Calculated properties

compound  symmetry  system  theory  dopant's formation energy in mid-gap [eV]
BaLaHOF2  P21/m  K substitutional on Ba  the study of a defect (r²SCAN+rVV10, against HSE06's band edges)  1.27
Rb2Zn2O3  C2/m  Li substitutional on Zn  the study of a defect (r²SCAN, against HSE06's band edges, with one trapped carrier's self-interaction removed)  0.21
CdZn2O3  R3m  Li substitutional on Zn  the study of a defect (r²SCAN+rVV10, against HSE06's band edges)  0.39
B4 zinc oxide  -  Li substitutional on Zn  the study of a defect (r²SCAN, against HSE06's band edges, with one trapped carrier's self-interaction removed)  0.76
SnGe3(SeO3)8  P21/c  As substitutional on Se  the study of a defect (r²SCAN+rVV10, against HSE06's band edges, with one trapped carrier's self-interaction removed)  1.00
LaYTiO5  Pnma  Al substitutional on Ti  the study of a defect (r²SCAN, against HSE06's band edges)  0.22
Cs2CuNbOTe3  P21/c  Sb substitutional on Te  the study of a defect (r²SCAN, against HSE06's band edges, with one trapped carrier's self-interaction removed)  1.34
La6TeO12  R-3  Ca on La's site  the study of a defect (r²SCAN, against HSE06's band edges, with one trapped carrier's self-interaction removed)  0.38
BeCdSi2As4  I-4  B on Si's site  the study of a defect (r²SCAN, against HSE06's band edges)  0.60
Cs8Zn11GeS16  P1  Li substitutional on Zn  the study of a defect (r²SCAN, against HSE06's band edges, with one trapped carrier's self-interaction removed)  -0.50
RaGeSi5N8  Pmn21  B substitutional on Si  the study of a defect (r²SCAN, against HSE06's band edges, with one trapped carrier's self-interaction removed)  1.26
Pr6Dy9H4O15F11  Cm  Ca on Dy's site  the study of a defect (r²SCAN, against HSE06's band edges)  1.00
Ca3B2N4  I213  Na on Ca's site  the study of a defect (r²SCAN, against HSE06's band edges, with one trapped carrier's self-interaction removed)  2.88
NaZn2AlO4  Pmn21  Li substitutional on Zn  the study of a defect (r²SCAN, against HSE06's band edges, with one trapped carrier's self-interaction removed)  0.72
Sc2Sn3Cl12  Pm  In on Sn's site  the study of a defect (r²SCAN+rVV10, against HSE06's band edges)  0.12
SrB5C2N2H3  Cm  Be substitutional on B  the study of a defect (r²SCAN, against HSE06's band edges)  0.99
Ba4Ca8H21F3  P-62m  Na substitutional on Ca  the study of a defect (r²SCAN, against HSE06's band edges)  0.97
Be3Rh2I12  P622  Li substitutional on Be  the study of a defect (r²SCAN+rVV10, against HSE06's band edges, with one trapped carrier's self-interaction removed)  0.90
Ca5Ge3O11  C2/m  Na substitutional on Ca  the study of a defect (r²SCAN, against HSE06's band edges, with one trapped carrier's self-interaction removed)  0.33
KAlAs2S5  P1  Ge substitutional on As  the study of a defect (r²SCAN, against HSE06's band edges, with one trapped carrier's self-interaction removed)  1.09
ZnGaAlGeN4  I-4  Be substitutional on Al  the study of a defect (r²SCAN, against HSE06's band edges, with one trapped carrier's self-interaction removed)  1.35
ZnGe2I6  Pm  Ga substitutional on Ge  the study of a defect (r²SCAN+rVV10, against HSE06's band edges)  0.58
CsAlTe2  C2/c  Be substitutional on Al  the study of a defect (r²SCAN+rVV10, against HSE06's band edges, with one trapped carrier's self-interaction removed)  0.00
BiAsO3  P-1  Ge substitutional on As  the study of a defect (r²SCAN, against HSE06's band edges)  1.09
K2NaY2(AsO4)3  I41/acd  Ge on As's site  the study of a defect (r²SCAN, against HSE06's band edges)  0.70
Zn2PI  I-42d  Li substitutional on Zn  the study of a defect (r²SCAN, against HSE06's band edges, with one trapped carrier's self-interaction removed)  1.14
Cs3RbTlAl3S8  P-1  Be substitutional on Al  the study of a defect (r²SCAN, against HSE06's band edges, with one trapped carrier's self-interaction removed)  0.67
MgSb2S4  C2/m  Sn substitutional on Sb  the study of a defect (r²SCAN+rVV10, against HSE06's band edges, with one trapped carrier's self-interaction removed)  0.46
Y10Th5H4O20F6  C2/m  Ca substitutional on Y  the study of a defect (r²SCAN, against HSE06's band edges)  1.72
Dy15H4O15F11  Cm  Ca substitutional on Dy  the study of a defect (r²SCAN, against HSE06's band edges)  1.53
BiScO4  P2/c  Mg substitutional on Sc  the study of a defect (r²SCAN, against HSE06's band edges)  1.04
Cs2Sb2TeS3  P-1  Sn on Sb's site  the study of a defect (r²SCAN+rVV10, against HSE06's band edges, with one trapped carrier's self-interaction removed)  0.60